Computed values

4H-SiC [P63mc], Ge on Si's site next to Mg on Si's site, on the hexagonal site of Si and the quasi-cubic site of Si, net spin 3 μB at charge +1 and 2 μB at charge 0; DD-r2SCAN + one-dimensional multiphonon theory with HSE06 coupling (remark: the pair isn't bound at some charges; such values missed their lab check badly, and real capture can be far faster); direct multiphonon hole capture cross-section at room temperature, charge state 0: 2.4e-15 cm²
ferroelectric orthorhombic HfO2, N_O defect, O sublattice position coordinated by 3 Hf atoms, mean separation 2.10 Å, total spin magnetization 1 μB (charge state 0), 0 μB (charge state -1), metastable state of the -1 defect; r2SCAN + one-dimensional multiphonon theory with HSE06 coupling (remark: from an extrapolated curve; other routes probably dominate; near or past the s-wave limit, so it only shows fast capture; such values missed their lab check badly, and real capture can be far faster); direct multiphonon hole capture cross-section at room temperature, charge state -1: 4.7e-14 cm²